1. Hf3TiNi4Ge4 (P-43m), (111) surface, no spin: r²SCAN surface formation energy 2.12 J m-2
2. W<sub>5</sub>Ir<sub>2</sub>B<sub>14</sub> (Cmcm): r²SCAN average volume per atom 9.4 Å^3/atom